Relaxed structures from a DFT study of the reaction Hf-O + HCl → Hf-Cl + H-O of one molecule with one Hf-O bond in amorphous Hf2Si2O5N2

They can include metastable forms, forms that only their symmetry keeps from distorting, and reference structures, such as a clean host or a free molecule. Many lattices were held, and may come from another functional. Learned potentials proposed many of the starting structures, and made any amorphous part.

A cell of the film after the reaction (1 Cl, 1 H, 20 Hf, 20 N, 50 O and 20 Si atoms), relaxed in r2SCAN+rVV10:
112
Lattice="11.4538 0.45 -0.1206 0.4542 11.0337 -0.2322 -0.1188 -0.2239 11.1051" pbc="T T T"
O 10.243 7.383 -0.161
N 7.592 6.587 -0.142
N 7.468 10.167 -0.094
Si 10.415 0.788 -0.032
O 1.842 6.659 -0.004
O 4.171 10.045 -0.035
Hf 5.284 0.278 0.089
N 4.486 7.057 0.184
Si 7.566 4.913 0.365
Si 6.103 6.896 0.736
O 9.597 1.944 0.794
Hf 10.787 3.928 0.77
H 0.913 5.627 0.849
Hf 2.273 0.845 0.898
Hf 2.94 8.248 0.878
O 0.246 0.135 1.071
O 0.458 8.575 1.113
O 2.993 4.3 1.323
O 8.767 4.288 1.283
N 6.189 5.242 1.336
O 4.152 1.405 1.382
O 0.204 5.224 1.461
Si 7.369 9.573 1.503
O 6.525 8.187 1.64
O 6.214 10.676 1.922
N 2.683 10.223 1.952
O 6.638 2.613 2.068
Hf 10.98 7.579 2.113
O 8.75 9.655 2.297
O 1.812 2.229 2.581
Hf 8.584 2.387 2.599
Si 2.868 3.535 2.729
O 1.667 7.193 2.739
Hf 0.708 10.001 2.656
O 10.54 3.665 2.897
Cl 8.646 6.773 2.92
O 4.149 8.446 2.998
Hf 6.077 4.366 3.142
Hf 5.501 1.269 3.267
O 4.372 3.13 3.281
Si 3.543 9.974 3.365
O 10.918 9.15 3.454
O 7.607 0.921 3.636
N 10.503 0.958 3.576
O 5.007 5.924 3.792
N 8.005 3.836 4.044
O 11.134 6.445 4
Hf 0.252 2.049 4.138
N 2.215 4.375 4.078
Hf 9.388 10.508 4.129
N 4.048 0.132 4.343
Si 4.606 7.413 4.26
Hf 9.722 5.019 4.386
Hf 1.619 6.325 4.492
N 2.164 9.93 4.489
O 5.9 8.115 4.854
O 8.253 9.205 5.015
O 6.001 2.444 5.158
N 3.255 7.429 5.278
N 10.632 3.422 5.53
O 1.952 2.212 5.608
Si 2.501 3.799 5.639
Si 2.367 8.776 5.806
Si 6.992 8.715 5.851
Hf 2.884 0.371 5.994
Hf 8 2.974 6.046
O 10.543 10.178 6.026
O 8.528 1.088 6.118
O 8.652 5.327 6.086
O 0.937 7.914 6.071
O 3.997 3.812 6.251
Si 5.118 2.697 6.512
O 1.75 4.998 6.503
O 6.361 10.017 6.553
O 10.01 7.511 6.664
Si 11.003 8.778 6.764
O 7.4 7.53 6.894
O 4.364 1.322 7.006
N 2.915 9.798 7.034
Si 8.714 6.606 7.12
Si 10.828 3.466 7.218
N 6.355 2.863 7.649
Hf 9.591 0.476 7.832
N 9.267 3.056 7.832
O 11.224 4.923 7.765
O 0.564 2.054 8.001
Hf 6.07 0.408 8.085
Si 1.189 5.211 8.097
O 11.095 9.433 8.264
O 0.801 6.709 8.508
N 8.792 5.879 8.649
N 8.414 10.947 8.562
O 5.292 10.399 8.977
Si 8.874 4.185 9.077
O 2.217 4.562 9.122
Hf 3.303 9.884 9.08
O 8.65 8.368 9.278
Si 6.046 3.155 9.368
N 10.725 1.038 9.524
Si 0.715 1.465 9.559
N 2.159 0.626 9.837
O 4.796 4.069 9.774
O 5.76 1.607 9.903
Si 8.558 9.876 9.874
N 7.486 3.758 10.009
Si 8.743 6.923 10.023
O 10.092 4.243 10.141
Hf 0.24 7.809 10.099
O 1.992 8.785 10.17
O 10.012 10.133 10.662
Hf 3.334 5.056 10.753
O 0.769 2.315 11.02

A cell of the film after the reaction (1 Cl, 1 H, 20 Hf, 20 N, 50 O and 20 Si atoms), relaxed in r2SCAN+rVV10:
112
Lattice="10.8604 -0.0117 -0.0561 -0.0153 11.3344 -0.1012 -0.0542 -0.1021 10.9051" pbc="T T T"
Hf 5.61 2.97 0.06
O 7.44 9.74 0.073
Si 5.91 10.529 0.096
O 3.483 3.236 0.217
N 9.307 4.851 0.238
Hf 9.377 11.156 0.51
O 7.486 7.028 0.56
Hf 3.228 8.659 0.561
Hf 10.536 3.37 0.941
H 1.811 5.688 0.94
Hf 5.487 6.074 1.092
Si 0.117 7.215 1.077
O 0.906 5.745 1.288
Si 8.553 5.903 1.273
O 9.97 1.43 1.502
O 7.081 2.649 1.5
O 1.224 8.361 1.571
O 1.386 2.594 1.811
N 5.673 10.305 1.761
O 4.343 1.263 1.914
O 3.538 6.82 1.868
N 5.078 4.201 2.015
N 9.657 6.966 2.104
O 9.144 9.95 2.08
Hf 7.263 9.153 2.201
O 3.153 10.061 2.216
Hf 3.304 2.995 2.266
O 7.464 5.194 2.277
Si 4.413 11.144 2.51
Si 6.615 3.764 2.571
O 6.232 7.457 2.813
O 10.112 3.751 2.868
O 0.607 10.837 3.186
O 2.687 4.634 3.263
Si 3.08 6.168 3.326
Hf 0.557 1.491 3.37
Hf 1.634 9.12 3.465
Si 9.796 7.247 3.795
O 7.316 10.355 3.828
O 2.604 1.508 3.856
O 1.891 7.089 3.951
O 8.283 7.951 4.086
Hf 9.452 10.311 4.134
O 6.67 3.501 4.152
O 4.605 -0.001 4.257
O 4.346 6.571 4.296
Si 6.815 7.251 4.342
N 10.717 8.576 4.33
Si 10.218 4.242 4.401
N 9.851 0.975 4.538
N 10.256 5.899 4.695
O 0.681 3.273 4.892
O 7.181 5.874 5.035
O 3.345 8.94 5.013
Si 3.42 0.981 5.265
N 8.973 3.587 5.348
O 5.944 8.288 5.299
Si 7.372 4.296 5.412
O 7.366 1.393 5.538
Si 4.394 7.711 5.45
Si 8.91 1.884 5.559
Hf 6.403 11.068 5.643
O 2.356 11.141 5.744
O 4.714 4.434 5.796
O 2.999 2.466 6.022
Hf 0.88 6.823 5.979
O 8.493 10.21 5.96
Si 1.728 3.511 6.169
N 2.101 5.174 6.167
O 4.782 1.008 6.334
Si 2.698 9.677 6.451
Si 3.724 5.326 6.751
N 4.087 6.989 6.921
N 1.456 8.626 6.884
N 6.967 3.981 7
O 9.504 1.463 7.144
Hf 5.094 3.002 7.176
N 4.022 9.793 7.483
N 1.077 3.029 7.656
O 10.761 6.63 7.739
Hf 8.849 10.715 7.785
N 6.829 0.026 7.883
Si 10.484 2.425 8.111
N 3.887 4.373 8.143
O 0.131 10.58 8.217
O 9.449 3.664 8.451
Si 7.774 4.045 8.456
O 6.359 8.03 8.627
O 9.12 8.887 8.553
Hf 4.416 8.084 8.704
Hf 0.407 8.464 8.712
Hf 4.267 0.003 8.928
O 4.241 2.051 8.866
O 8.189 5.651 8.858
Si 7.076 1.051 9.249
N 6.994 2.749 9.273
Hf 2.601 3.344 9.28
O 10.795 1.512 9.445
Si 0.78 0.119 9.542
O 2.338 0.41 9.463
Hf 10.439 5.355 9.467
Hf 7.967 7.545 9.547
Cl 2.174 5.923 9.554
O 8.542 0.424 9.778
O 2.134 8.655 9.798
N 4.481 9.792 10.224
O 0.693 3.796 10.254
N 5.909 0.65 10.423
N 10.299 7.308 10.351
O 5.853 4.806 10.504
O 4.544 7.286 10.658
O 0.217 10.608 10.734

A cell of the film after the gas was taken out (20 Hf, 20 N, 50 O and 20 Si atoms), relaxed in r2SCAN+rVV10:
110
Lattice="10.8604 -0.0117 -0.0561 -0.0153 11.3344 -0.1012 -0.0542 -0.1021 10.9051" pbc="T T T"
O 0.672 10.883 -0.077
O 7.192 9.381 -0.029
Hf 5.686 2.852 0.116
Si 5.829 10.386 0.061
O 3.561 3.107 0.219
N 9.538 4.818 0.383
Hf 3.144 8.61 0.514
O 1.063 6.196 0.581
O 7.519 6.88 0.645
Hf 9.708 11.226 0.59
Si 0.051 7.427 0.965
Hf 5.456 6.067 1.07
Hf 0.527 4.357 1.354
Si 8.616 5.793 1.363
O 1.123 8.56 1.534
O 9.943 1.404 1.726
O 1.414 2.576 1.701
O 6.93 2.595 1.701
N 5.611 10.189 1.732
O 3.534 6.99 1.847
O 4.366 1.219 1.879
O 9.058 9.922 1.974
N 9.792 6.87 2.14
Hf 3.338 2.929 2.239
N 4.991 4.295 2.185
Hf 7.218 9.054 2.158
O 3.107 10.077 2.197
O 7.564 5.084 2.41
Si 4.4 11.099 2.484
Si 6.538 3.784 2.715
O 2.284 4.79 2.744
O 6.175 7.339 2.827
O 10.247 3.84 2.93
O 0.514 10.905 3.107
Si 2.915 6.237 3.162
Hf 0.434 1.592 3.314
Hf 1.562 9.23 3.447
O 2.61 1.569 3.81
O 1.734 7.134 3.834
Si 9.805 7.271 3.818
O 7.251 10.3 3.795
O 8.234 7.883 4.023
Hf 9.378 10.365 4.069
O 4.602 0.005 4.232
O 6.558 3.52 4.311
O 4.114 6.439 4.262
Si 6.79 7.166 4.349
N 10.636 8.665 4.312
Si 10.199 4.277 4.487
N 9.855 0.982 4.617
N 10.224 5.946 4.799
O 0.642 3.251 4.925
O 3.281 8.898 4.956
Si 3.418 0.99 5.207
O 7.176 5.854 5.154
O 5.827 8.134 5.273
N 8.942 3.587 5.397
Si 4.263 7.609 5.386
Si 7.349 4.279 5.545
O 7.347 1.396 5.553
Si 8.898 1.877 5.623
O 2.349 11.14 5.642
Hf 6.404 11.068 5.627
O 4.667 4.555 5.93
O 8.43 10.26 5.923
O 3.022 2.481 5.994
Hf 0.921 6.836 5.985
N 2.019 5.112 6.109
Si 1.685 3.449 6.191
O 4.768 1.016 6.334
Si 2.676 9.69 6.391
Si 3.555 5.33 6.842
N 1.366 8.724 6.821
N 3.831 7.01 6.901
N 6.944 3.913 7.148
O 9.429 1.474 7.23
Hf 5.006 3.04 7.155
N 4.018 9.803 7.403
N 1.068 2.883 7.633
Hf 8.836 10.655 7.781
O 0.141 6.58 7.912
N 6.814 0.012 7.952
Si 10.46 2.423 8.156
N 3.629 4.366 8.237
O 9.045 8.772 8.324
O 0.096 10.598 8.341
O 9.519 3.73 8.485
O 6.306 7.92 8.514
Si 7.813 4.001 8.603
Hf 4.391 8.086 8.659
Hf 0.375 8.475 8.664
Hf 4.455 0.012 8.8
O 4.479 2.068 8.886
O 8.186 5.617 9.017
O 2.416 0.647 9.211
Hf 2.567 3.041 9.295
Si 7.194 0.972 9.375
Si 0.892 0.22 9.524
N 7.232 2.66 9.503
O -0.037 1.572 9.563
Hf 10.415 5.407 9.598
Hf 7.901 7.605 9.608
O 2.12 8.306 9.694
O 8.605 0.188 9.88
N 4.36 9.78 10.146
O 0.981 4.023 10.183
N 10.061 7.547 10.329
N 5.965 0.532 10.469
O 5.868 4.697 10.585
O 4.482 7.207 10.586

A cell of the film after the reaction (1 Cl, 1 H, 20 Hf, 20 N, 50 O and 20 Si atoms), relaxed in r2SCAN+rVV10:
112
Lattice="11.173 -0.1768 -0.0694 -0.1798 10.9036 -0.0753 -0.0705 -0.0753 11.4822" pbc="T T T"
Si 7.175 10.171 -0.07
O 7.702 0.851 0.124
O 9.715 6.174 0.405
O 3.4 8.683 0.358
O 4.897 4.972 0.525
N 5.805 7.505 0.628
Hf 9.846 8.283 0.669
O 4.284 0.26 1.039
O 0.731 4.681 1.006
O 10.446 10.163 0.973
N 6.729 3.334 1.135
Hf 3.853 6.689 1.147
Si 7.549 1.88 1.403
O 1.448 1.444 1.596
O 6.952 9.823 1.572
Si 6.757 8.181 1.828
O 9.094 2.107 1.885
H 7.994 4.492 2.02
O 0.1 7.572 2.016
Si 0.508 0.184 2.055
O 8.327 7.713 2.079
O 3.195 4.913 2.208
Hf 10.553 5.439 2.239
Hf 1.867 3.442 2.329
O 3.648 2.4 2.538
Hf 5.026 3.927 2.493
O 8.572 5.127 2.526
O 6.744 1.282 2.697
Hf 3.275 0.427 2.752
N 1.378 10.068 2.817
O 5.855 5.692 2.913
N 3.239 7.535 2.957
Si 9.992 2.141 3.22
N 10.954 3.537 3.21
O 10.893 0.711 3.282
N 6.219 8.214 3.468
Hf 1.364 8.07 3.581
N 4.369 10.002 3.694
Hf 6.407 10.589 3.734
Si 4.511 8.24 3.792
Hf 7.399 6.367 3.87
O 2.148 3.695 4.345
O 9.161 1.786 4.541
O 5.301 3.693 4.462
N 0.055 6.393 4.498
O 10.746 8.781 4.57
N 2.646 0.894 4.864
O 7.977 10.341 4.862
Hf 0.584 10.751 4.947
Cl 8.554 4.22 5.125
O 8.747 7.12 5.257
Si 2.245 2.435 5.391
Hf 0.069 4.385 5.378
Si 10.331 7.441 5.405
O 4.289 7.949 5.399
O 1.957 9.253 5.354
O 5.697 0.79 5.545
Si 8.954 0.637 5.689
Hf 3.771 10.173 5.692
Si 5.596 4.492 5.806
N 6.587 5.918 5.821
O 0.683 2.462 5.875
N 10.419 0.102 6.347
O 4.255 5.361 6.405
O 3.155 2.948 6.631
O 7.989 1.421 6.739
O 1.679 5.174 6.669
Si 6.362 1.605 6.838
O 5.438 9.404 6.855
N 5.901 3.297 7.018
Hf 5.497 7.326 7.017
Si 3.081 4.482 7.101
N 10.268 4.728 7.13
Hf 8.437 5.904 7.115
N 10.321 7.449 7.177
O 3.513 0.02 7.615
O 7.524 7.77 7.933
Si 10.72 0.333 7.994
Hf 0.581 6.198 8.052
O 6.014 0.915 8.269
O 7.95 4.073 8.385
O 1.103 0.139 8.458
Si 6.306 4.089 8.498
O 6.056 5.731 8.484
O 10.551 1.809 8.579
O 1.924 7.587 8.568
Hf 4.96 10.121 8.64
O 3.272 4.515 8.691
O 9.558 10.249 8.731
Si 2.605 0.438 8.924
Hf 9.978 3.591 8.859
O 4.9 7.955 8.904
Hf 9.331 8.349 8.854
O 3.087 1.92 9.337
O 9.028 6.224 9.37
N 0.434 4.927 9.656
Si 3.637 3.372 9.808
N 5.421 3.491 9.897
N 3.029 10.186 9.938
Hf 6.382 7.451 10.192
Hf 1.824 8.226 10.366
O 10.919 8.152 10.37
N 5.636 9.813 10.614
O 9.185 3.788 10.72
Si 8.818 5.334 10.739
N 8.082 8.75 10.792
O 7.164 5.423 10.926
O 2.6 3.727 11.038
Si 1.443 4.966 11.016
Si 6.087 4.177 11.336
N 2.228 6.437 11.265
Si 4.049 9.976 11.318

A cell of the film with the gas or its products, at a minimum along the reaction's path (1 Cl, 1 H, 20 Hf, 20 N, 50 O and 20 Si atoms), relaxed in r2SCAN+rVV10:
112
Lattice="11.173 -0.1768 -0.0694 -0.1798 10.9036 -0.0753 -0.0705 -0.0753 11.4822" pbc="T T T"
O 7.788 0.86 0.137
O 3.342 8.702 0.332
N 5.762 7.495 0.415
O 4.84 4.99 0.487
O 9.62 6.159 0.467
Hf 9.774 8.313 0.691
O 0.708 4.671 0.934
O 3.948 0.344 0.979
N 6.542 3.234 1.062
Hf 3.819 6.695 1.095
O 10.289 10.207 1.081
Si 7.418 1.863 1.405
O 6.941 9.803 1.487
Si 6.663 8.157 1.649
O 1.315 1.485 1.651
O 0.02 7.658 2.024
O 8.227 7.714 1.996
O 8.865 2.203 2.099
Si 0.338 0.272 2.154
O 3.195 4.943 2.211
Hf 1.841 3.483 2.279
Hf 10.511 5.49 2.305
O 6.446 1.179 2.523
Hf 5.032 3.925 2.478
O 3.594 2.418 2.58
Hf 3.169 0.473 2.771
O 5.919 5.639 2.945
N 3.163 7.557 2.916
N 1.204 10.145 2.919
O 8.743 5.256 2.985
N 11.032 3.607 3.114
N 6.051 8.202 3.214
Si 9.938 2.345 3.262
O 10.754 0.861 3.387
Hf 1.319 8.058 3.579
Hf 6.439 10.532 3.613
Si 4.438 8.28 3.71
N 4.312 10.049 3.655
Hf 7.431 6.493 3.825
O 8.312 0.449 4.33
O 2.087 3.62 4.341
O 5.384 3.577 4.435
N 0.257 6.365 4.514
O 10.687 8.693 4.701
N 2.594 0.857 4.932
O 9.513 2.597 4.853
Hf 0.53 10.68 4.959
Hf 0.117 4.26 5.323
O 8.984 6.558 5.281
Cl 7.645 8.891 5.345
O 1.956 9.207 5.348
Si 2.281 2.417 5.439
Si 10.436 7.26 5.447
O 4.407 7.984 5.353
O 5.729 0.692 5.575
Si 9.033 1.136 5.585
Hf 3.719 10.203 5.635
Si 5.673 4.397 5.758
N 6.767 5.718 5.802
O 0.816 2.533 6.126
N 10.345 0.298 6.225
O 4.356 5.368 6.33
O 3.323 2.974 6.54
H 6.303 9.774 6.472
O 1.742 5.153 6.589
O 7.98 1.568 6.719
Si 6.348 1.577 6.839
Hf 5.634 7.234 6.909
O 5.496 9.419 6.901
N 5.894 3.249 7.021
Si 3.156 4.499 7.018
N 10.216 4.607 7.039
Hf 8.498 5.829 7.171
N 10.345 7.35 7.223
O 3.547 -0.01 7.596
Si 10.68 0.352 7.88
O 7.554 7.67 7.919
Hf 0.629 6.114 7.978
O 1.083 0.109 8.22
O 6.064 0.828 8.251
O 7.941 4.026 8.408
Si 6.292 4.034 8.489
O 6.037 5.683 8.452
O 9.552 10.18 8.535
O 3.261 4.523 8.619
O 1.881 7.545 8.56
O 10.53 1.73 8.674
Hf 4.907 10.11 8.739
Si 2.543 0.415 8.826
O 5.031 7.978 8.82
Hf 9.974 3.532 8.862
Hf 9.357 8.317 8.87
O 2.994 1.912 9.232
O 8.913 6.222 9.455
N 0.412 4.907 9.6
Si 3.581 3.349 9.724
N 5.353 3.452 9.844
N 2.92 10.168 9.881
Hf 6.488 7.265 10.05
Hf 1.769 8.203 10.355
O 10.87 8.182 10.403
O 9.22 3.744 10.727
N 8.01 8.789 10.688
N 5.503 10.068 10.678
Si 8.786 5.266 10.802
O 7.12 5.302 10.902
O 2.574 3.712 10.966
Si 1.41 4.945 10.982
N 2.2 6.421 11.229
Si 5.984 4.119 11.306
Si 3.908 10.045 11.311
Si 7.057 10.141 11.352

A cell of the film with the gas or its products, at a minimum along the reaction's path (1 Cl, 1 H, 20 Hf, 20 N, 50 O and 20 Si atoms), relaxed in r2SCAN+rVV10:
112
Lattice="11.173 -0.1768 -0.0694 -0.1798 10.9036 -0.0753 -0.0705 -0.0753 11.4822" pbc="T T T"
O 7.808 0.858 0.134
O 3.399 8.658 0.257
N 5.791 7.46 0.373
O 4.846 4.97 0.525
O 9.627 6.146 0.457
Hf 9.793 8.302 0.653
O 0.709 4.659 0.93
O 4.006 0.218 1.063
N 6.538 3.213 1.078
Hf 3.835 6.69 1.069
O 10.328 10.19 1.054
Si 7.426 1.846 1.407
O 6.971 9.777 1.46
O 1.351 1.47 1.645
Si 6.691 8.117 1.597
O 0.036 7.627 1.985
O 8.254 7.707 1.982
Si 0.379 0.251 2.128
O 8.874 2.18 2.097
O 3.193 4.937 2.243
Hf 1.852 3.467 2.278
Hf 10.502 5.471 2.296
O 6.477 1.14 2.532
Hf 5.038 3.919 2.508
O 3.612 2.39 2.598
Hf 3.205 0.451 2.829
N 3.171 7.608 2.855
N 1.232 10.119 2.901
O 8.735 5.243 2.988
O 5.909 5.632 2.971
N 11.038 3.594 3.102
N 6.048 8.187 3.149
Si 9.96 2.323 3.243
O 10.764 0.829 3.36
Hf 1.312 8.022 3.521
Hf 6.5 10.427 3.523
Si 4.452 8.273 3.693
Hf 7.433 6.492 3.83
N 4.374 10.06 3.786
O 2.063 3.534 4.346
O 8.308 0.364 4.391
O 5.426 3.549 4.462
N 0.255 6.349 4.487
O 10.616 8.668 4.618
O 9.525 2.554 4.829
Hf 0.465 10.626 4.922
N 2.53 0.787 4.988
Hf 0.122 4.248 5.32
O 8.985 6.559 5.277
O 4.355 7.87 5.296
Si 10.437 7.25 5.419
Cl 7.487 8.825 5.389
O 1.845 9.093 5.373
Si 2.251 2.364 5.485
Si 9.05 1.118 5.595
O 5.873 0.709 5.727
Hf 3.558 10.034 5.709
Si 5.687 4.418 5.767
N 6.781 5.73 5.795
H 5.818 10.702 6.101
N 10.369 0.286 6.233
O 0.808 2.559 6.201
O 4.367 5.353 6.324
O 3.335 2.953 6.533
O 1.754 5.148 6.56
O 8.082 1.65 6.773
O 5.276 9.455 6.823
Hf 5.666 7.365 6.863
Si 6.47 1.675 6.985
Si 3.167 4.486 6.997
N 10.217 4.624 7.023
N 5.915 3.288 7.06
Hf 8.487 5.847 7.168
N 10.379 7.367 7.196
O 3.553 0.083 7.589
Si 10.707 0.358 7.894
O 7.6 7.71 7.917
Hf 0.652 6.118 7.952
O 1.097 0.099 8.265
O 6.163 0.855 8.335
O 7.953 4.045 8.425
O 6.084 5.734 8.441
Si 6.303 4.097 8.52
O 1.923 7.543 8.526
O 9.558 10.2 8.538
O 3.256 4.528 8.602
O 10.557 1.739 8.677
Hf 4.921 10.128 8.681
Si 2.56 0.443 8.843
Hf 9.989 3.539 8.842
O 5.096 8.005 8.806
Hf 9.396 8.329 8.846
O 2.993 1.936 9.265
O 8.887 6.248 9.465
N 0.415 4.925 9.586
Si 3.582 3.378 9.726
N 5.35 3.493 9.852
N 2.955 10.187 9.877
Hf 6.546 7.266 10.008
Hf 1.803 8.2 10.322
O 10.903 8.172 10.378
N 5.542 10.06 10.646
O 9.245 3.74 10.712
N 8.057 8.794 10.682
Si 8.791 5.257 10.793
O 7.13 5.277 10.905
O 2.579 3.735 10.971
Si 1.401 4.952 10.979
N 2.199 6.421 11.222
Si 5.99 4.113 11.328
Si 3.963 10.02 11.291
Si 7.087 10.14 11.32

A cell of the film after the reaction (1 Cl, 1 H, 20 Hf, 20 N, 50 O and 20 Si atoms), relaxed in r2SCAN+rVV10:
112
Lattice="11.173 -0.1768 -0.0694 -0.1798 10.9036 -0.0753 -0.0705 -0.0753 11.4822" pbc="T T T"
O 7.798 0.842 0.144
N 5.775 7.434 0.348
O 3.394 8.674 0.265
O 9.644 6.142 0.471
O 4.856 4.965 0.561
Hf 9.8 8.298 0.667
O 3.99 0.267 1.003
O 0.711 4.656 0.95
N 6.531 3.2 1.092
Hf 3.819 6.691 1.068
O 10.311 10.189 1.078
Si 7.417 1.83 1.418
O 6.946 9.746 1.438
Si 6.685 8.077 1.567
O 1.334 1.466 1.662
O 0.026 7.639 2.025
O 8.248 7.695 1.969
O 8.865 2.17 2.108
Si 0.356 0.252 2.156
O 3.19 4.929 2.24
Hf 1.842 3.463 2.297
Hf 10.513 5.475 2.319
O 6.463 1.116 2.534
Hf 5.022 3.904 2.507
O 3.605 2.382 2.606
Hf 3.194 0.434 2.786
N 3.151 7.597 2.854
N 1.22 10.125 2.923
O 8.746 5.249 3.001
N 11.028 3.584 3.13
O 5.915 5.555 3.068
N 6.034 8.122 3.114
Si 9.94 2.317 3.268
O 10.75 0.828 3.385
Hf 6.512 10.354 3.462
Hf 1.313 8.039 3.568
Si 4.445 8.257 3.672
N 4.401 10.049 3.71
Hf 7.437 6.485 3.849
O 8.266 0.338 4.37
O 2.088 3.593 4.354
O 5.394 3.463 4.512
N 0.253 6.349 4.515
O 10.672 8.682 4.683
O 9.477 2.532 4.847
N 2.585 0.829 4.928
Hf 0.523 10.666 4.962
H 5.362 1.829 5.059
Hf 0.11 4.245 5.339
O 8.983 6.573 5.299
O 4.379 7.881 5.275
Cl 7.466 8.811 5.36
O 1.933 9.16 5.367
Si 2.269 2.384 5.45
Si 10.441 7.255 5.451
O 5.586 1.027 5.627
Si 9.004 1.074 5.587
Hf 3.687 10.108 5.676
Si 5.679 4.418 5.781
N 6.783 5.716 5.797
O 0.797 2.501 6.124
N 10.329 0.259 6.231
O 4.351 5.353 6.311
O 3.315 2.948 6.55
O 1.737 5.121 6.585
O 7.977 1.551 6.734
O 5.289 9.459 6.817
Hf 5.666 7.394 6.851
Si 6.38 1.667 6.981
Si 3.165 4.484 7.008
N 10.209 4.614 7.038
N 5.905 3.31 7.089
Hf 8.474 5.84 7.186
N 10.377 7.356 7.225
O 3.533 0.084 7.573
Si 10.683 0.351 7.883
O 7.604 7.718 7.912
Hf 0.646 6.109 7.972
O 1.084 0.114 8.233
O 6.085 0.863 8.326
O 7.959 4.022 8.442
O 6.12 5.732 8.445
Si 6.31 4.095 8.541
O 1.921 7.528 8.537
O 3.265 4.529 8.611
O 9.557 10.2 8.567
O 10.534 1.741 8.651
Hf 4.897 10.106 8.65
Si 2.548 0.442 8.826
O 5.086 7.98 8.794
Hf 9.983 3.537 8.864
Hf 9.393 8.329 8.861
O 2.983 1.933 9.269
O 8.871 6.245 9.483
N 0.411 4.919 9.606
Si 3.58 3.372 9.733
N 5.348 3.498 9.87
N 2.935 10.175 9.858
Hf 6.549 7.256 9.99
Hf 1.8 8.204 10.324
O 10.904 8.172 10.391
N 5.536 10.045 10.621
O 9.246 3.737 10.736
N 8.055 8.785 10.684
Si 8.793 5.254 10.815
O 7.132 5.268 10.926
O 2.582 3.736 10.979
Si 1.4 4.948 10.995
N 2.19 6.423 11.231
Si 5.992 4.109 11.346
Si 3.954 10.03 11.267
Si 7.075 10.128 11.301
